DFT results

Q: What does r²SCAN give for the (111) facet of diamond-cubic germanium (6.6 Å thick hydrogen-passivated film) (remark: doubtful: it includes the strain energy of another functional's geometry)?
A: The E_surf with the bulk solid and H2 molecules as reference states is 0.306 J/m².

Q: What does r²SCAN give for the (001) facet of silicon-I (5.4 Å thick hydrogen-passivated film) (remark: doubtful: it includes the strain energy of another functional's geometry)?
A: The E_surf with the bulk solid and H2 molecules as reference states is 0.521 J/m².

Q: What does DFT-LDA give for the (110) facet of 3C-silicon carbide (space group F-43m) (13.9 Å thick hydrogen-passivated film) (remark: doubtful: it includes the strain energy of another functional's geometry)?
A: The E_surf with the bulk solid and H2 molecules as reference states is -0.179 J/m².

Q: What does revPBE give for the (11-20) facet of trigonal SnSi5 (space group P3m1) (4.0 Å thick hydrogen-passivated film) (remark: doubtful: it includes the strain energy of another functional's geometry)?
A: The E_surf with the bulk solid and H2 molecules as reference states is 0.017 J/m².

Task: estimate the GGA-PBEsol result for the (11-20) facet of trigonal SnSi2Ge3 (space group P3m1) (4.1 Å thick hydrogen-passivated film).
Answer: E_surf with the bulk solid and H2 molecules as reference states 0.268 J/m²

Q: What does vdW-DF-cx give for the (001) facet of monoclinic ordered Ge0.25Si0.75 (space group C2/m) (13.4 Å thick hydrogen-passivated film) (remark: doubtful: it includes the strain energy of another functional's geometry)?
A: The E_surf with the bulk solid and H2 molecules as reference states is 0.718 J/m².

Task: estimate the GGA-PBEsol result for the (001) facet of orthorhombic ordered Sn0.5Ge0.5 (space group Pmma) (18.5 Å thick hydrogen-passivated film).
Answer: E_surf with the bulk solid and H2 molecules as reference states 0.773 J/m²

Q: What does GGA-PBEsol give for the (110) facet of zinc-blende Si0.5Ge0.5 (space group F-43m) (21.5 Å thick hydrogen-passivated film)?
A: The E_surf with the bulk solid and H2 molecules as reference states is 0.307 J/m².

Task: estimate the PET-MAD-S 1.6 (machine-learned potential) result for the (10-11) facet of rhombohedral carbon (space group R-3) (13.4 Å thick hydrogen-passivated film).
Answer: E_surf with the bulk solid and H2 molecules as reference states -1.671 J/m²

Q: What does AM05 give for the (11-20) surface of Sn2GeSi (space group R3m) (4.2 Å film, hydrogen-capped) (remark: doubtful: it includes the strain energy of another functional's geometry)?
A: The E_surf with the bulk solid and H2 molecules as reference states is 0.114 J/m².

Q: What does GGA-PBE give for the (0001) surface of hexagonal diamond Sn (space group P63/mmc) (11.3 Å film, hydrogen-capped) (remark: doubtful: it includes the strain energy of another functional's geometry)?
A: The E_surf with the bulk solid and H2 molecules as reference states is 0.383 J/m².